I4/mcm Ta2Si(112) on F-43m CdSe(111)A by r2SCAN+rVV10 (remark: this method failed a lab check: work of separation) => work of separation 1.89 J/m²
P2/c ZnWO4(111) on P2/c GdTaO4(11-1) by r2SCAN+rVV10 => work of separation 1.15 J/m², shortest distance across 2.00 Å, interface dipole 0.363 eV